Calculated properties

r2SCAN+rVV10 run on Al-doped m-ZrO₂ (P21/c), 12.5 cat% Al, with 3.12% compensating O vacancies, Zr₂₈Al₄O₆₂ SQS supercell, one configuration, matched to the polar phase's (001) plane at 0% biaxial strain, own lowest-energy orientation (remark: not checked against measurements) finished: mean static dielectric constant at fixed strain = 19.3, out-of-plane static dielectric constant (constant strain, long axis parallel to the film normal, twofold axis perpendicular to it) = 16.5, direction-averaged optical permittivity = 4.69, lowest eigenvalue of the clamped static dielectric tensor = 16.5, median principal value of the static relative permittivity tensor, constant strain = 20.5, largest principal static ε_r at constant strain = 21.0
r2SCAN+rVV10 run on Eu-doped m-HfO₂ (P21/c), 18.8 cat% Eu, with 4.69% compensating O vacancies, 0 GPa, Hf₂₆Eu₆O₆₁ quasirandom supercell, single configuration finished: mean static dielectric constant at fixed strain = 17.2, lowest eigenvalue of the clamped static dielectric tensor = 15.1, median principal value of the static relative permittivity tensor, constant strain = 17.7, largest principal static ε_r at constant strain = 18.6
r2SCAN run on Hf₀.₅Zr₀.₅O₂ in the monoclinic P21/c phase with cation-site fractions of 6.25% La and 6.25% Gd and a compensating O-site vacancy fraction of 3.12%, 0 GPa, Hf₁₄Zr₁₄La₂Gd₂O₆₂ quasirandom supercell, single configuration finished: mean static dielectric constant at fixed strain = 20.2, lowest eigenvalue of the clamped static dielectric tensor = 17.2, median principal value of the static relative permittivity tensor, constant strain = 21.1, largest principal static ε_r at constant strain = 22.2
r2SCAN run on t-HfO₂:La (P42/nmc) with 12.5% La on the cation sublattice and 3.12% charge-compensating V_O on the O sublattice, Hf₂₈La₄O₆₂ SQS supercell, one configuration, matched to the polar phase's (001) plane at +2% biaxial strain, own lowest-energy orientation (remark: the same calculation in r2SCAN+rVV10 missed its lab check; the tetragonal cell is distorted, and is tetragonal only on average) finished: mean static dielectric constant at fixed strain = 30.3, static ε^S_33 in the film frame, with the fourfold axis in the film plane = 36.1, lowest eigenvalue of the clamped static dielectric tensor = 22.7, median principal value of the static relative permittivity tensor, constant strain = 29.1, largest principal static ε_r at constant strain = 39.1
LDA run on polar orthorhombic HfO₂ (space group 29) with cation-site Tb at 6.25% and compensating O vacancies on 1.56% of the O sublattice, 0 GPa, Hf₃₀Tb₂O₆₃ quasirandom supercell, single configuration finished: mean static dielectric constant at fixed strain = 21.3, static dielectric constant along the long a axis at fixed strain = 19.0, static dielectric tensor component ε_22 at constant strain = 23.0, ε_33^S (static, polar axis c) = 22.0
LDA run on (Ca, W)-codoped t-HfO₂ (P42/nmc) with dopants on 3.12% and 3.12% of cation sites, respectively, 0 GPa, Hf₃₀CaWO₆₄ quasirandom supercell, single configuration (remark: the same calculation in r2SCAN+rVV10 missed its lab check; the tetragonal cell is distorted, and is tetragonal only on average; linear only in small fields) finished: mean static dielectric constant at fixed strain = 43.6, lowest eigenvalue of the clamped static dielectric tensor = 20.5, median principal value of the static relative permittivity tensor, constant strain = 44.5, largest principal static ε_r at constant strain = 65.7
r2SCAN run on monoclinic P21/c Hf₀.₅Zr₀.₅O₂ co-doped with Ba (3.12%) and W (3.12%) on the cation sublattice, 0 GPa, Hf₁₅Zr₁₅BaWO₆₄ quasirandom supercell, single configuration finished: mean static dielectric constant at fixed strain = 20.6, lowest eigenvalue of the clamped static dielectric tensor = 16.7, median principal value of the static relative permittivity tensor, constant strain = 21.6, largest principal static ε_r at constant strain = 23.4
LDA run on SrTiO₃–SrHfO₃ perovskite superlattice with (110) orientation, 1/3 stacking of cation planes, stress-free, space group P21, pseudocubic axes a ≤ b, single domain, 0 K, fixed strain (remark: not checked against measurements; the cell is polar, so this may be a frozen ferroelectric's response; omits the quantum motion that keeps real SrTiO3 non-polar) finished: average static permittivity ⟨ε_s⟩ = 32.6, ε_⊥(ω = 0) normal to the layers = 37.1, static relative permittivity along the a axis = 34.9, b-axis static k value = 35.4, c-axis static dielectric constant = 27.7